DFT results

nowackiite (As4Cu6S12Zn3), (10-11) slab, AsS termination above As, from the bulk band edges; HSE06 hybrid DFT; electron affinity (EA) 4.53 eV
ordered In0.25Al0.75Sb(100) surface (No. 215), a half layer of InAl termination above 2 Sb, from the bulk band edges; HSE06 hybrid DFT; electron affinity (EA) 3.58 eV
strontium gallium hydride (SrGaH5) (No. 62), (101) slab, a half layer of H termination above 2 H, GaH, a half layer of H and Ga, from the bulk band edges; HSE06 hybrid DFT; electron affinity (EA) 1.79 eV
silver cadmium indium selenide (AgCd2InSe4) (No. 121), (110) slab, Cd2Se2 termination above AgInSe2, from the bulk band edges; r2SCAN+rVV10; electron affinity (EA) 5.18 eV